Computed values

trigonal HfNb5C3Ge3 (space group P3m1) was studied in PBE, where its density of states within about 0.4 eV of the Fermi level equals 0.712 states/eV per atom.

Within optB88-vdW, hexagonal TiMoN2 (space group P-6) (biaxially strained by +3% in the (0001) plane) is found to have a density of states within about 0.4 eV of the Fermi level of 0.202 states/eV per atom.

monoclinic AlI (space group C2/m) was studied in LDA, where its density of states within about 0.4 eV of the Fermi level equals 0.267 states/eV per atom.

Within AM05, monoclinic TiTa5Ru6 (space group P2/m) is found to have a density of states within about 0.4 eV of the Fermi level of 0.608 states/eV per atom.

Within PBEsol, orthorhombic VAsBr (space group Cmmm) (under 3 GPa) is found to have a density of states within about 0.4 eV of the Fermi level of 0.601 states/eV per atom and a largest spin moment on one atom of 1.426 μB.

Within PBEsol, monoclinic Au3Al2GaS6 (space group Cm) (remark: doubtful) is found to have a density of states within about 0.4 eV of the Fermi level of 0.290 states/eV per atom.

orthorhombic HfZrTi2N4 (space group Cccm) was studied in PBE, where its density of states within about 0.4 eV of the Fermi level equals 0.400 states/eV per atom and its energy relative to the I-4m2 order equals -6.541 meV/atom.

monoclinic TaNb7C4N4 (space group C2) was studied in r2SCAN, where its density of states within about 0.4 eV of the Fermi level equals 0.513 states/eV per atom.

orthorhombic AuAg9In2 (space group Cmmm) (-0.8% axial strain in the [100] direction) was studied in r²SCAN+rVV10, where its density of states within about 0.4 eV of the Fermi level equals 0.276 states/eV per atom.

Within AM05, cubic V2GaO4 (space group Fd-3m) (biaxially strained by +1% in the (110) plane) is found to have a density of states within about 0.4 eV of the Fermi level of 0.662 states/eV per atom.

HfWTi2O8 (space group Cmmm) (-2% uniaxial strain along [100]) was studied in PBEsol, where its density of states within about 0.4 eV of the Fermi level equals 0.494 states/eV per atom, its spin polarisation near the Fermi level equals 21.45 % and its largest spin moment on one atom equals 0.303 μB.

monoclinic Ta2NbC3 (space group C2/m) (+0.8% axial strain in the [001] direction) was studied in PBE, where its density of states within about 0.4 eV of the Fermi level equals 0.335 states/eV per atom, its energy relative to the unstrained cell equals 0.947 meV/atom and its uniaxial stress, positive in tension equals 3.909 GPa.

monoclinic MgMnOTe (space group Pm) was studied in r2SCAN, where its density of states within about 0.4 eV of the Fermi level equals 0.256 states/eV per atom, its spin polarisation near the Fermi level equals 9.22 % and its largest spin moment on one atom equals 4.131 μB.

Within PBE, orthorhombic Nb2CN (space group Imma) (+1% axial strain in the [100] direction) (remark: doubtful) is found to have a density of states within about 0.4 eV of the Fermi level of 0.442 states/eV per atom.

Within PBEsol, tetragonal CoIn3 (space group P4_2/mnm) (biaxially strained by +0.75% in the (001) plane) is found to have a density of states within about 0.4 eV of the Fermi level of 0.440 states/eV per atom, an energy relative to the unstrained cell of 1.088 meV/atom and a mean in-plane stress, positive in tension of 1.117 GPa.

Within r2SCAN, trigonal GeSiCSn (space group P3m1) is found to have a density of states within about 0.4 eV of the Fermi level of 0.129 states/eV per atom.